SrAg2Te2 (I4/mmm), Se-on-Te substitution, 1 out of 18; HISS+SOC; theoretical widest gap near the Fermi level: 1.523 eV; theoretical gap between filled and empty levels: 1.523 eV
Tl2PdHg2Cl8 (C2/m); r2SCANh; theoretical widest gap near the Fermi level: 2.722 eV; theoretical gap between filled and empty levels: 2.722 eV
InGa6P7 (R3), neutral Ga vacancy (site 2 of 2), supercell size: 28 atoms; PBEsol; theoretical widest gap near the Fermi level: 1.298 eV; theoretical gap between filled and empty levels: 0.000 eV
Pb5CdSe3Te3 (P1); HSE06; theoretical widest gap near the Fermi level: 1.115 eV; theoretical gap between filled and empty levels: 1.115 eV